Computed values

| Crystal | Space group | Theory | Computed VBM–CBM gap [eV] |
|---|---|---|---|
| cubic K₃In₃Si₂₀ (potassium indium silicide) | Pm-3n | HSE06 hybrid DFT | 1.13 |
| orthorhombic NaBiCl₄ (sodium tetrachlorobismuthate) | P2₁2₁2 | an optimally tuned hybrid with spin-orbit coupling | 4.30 |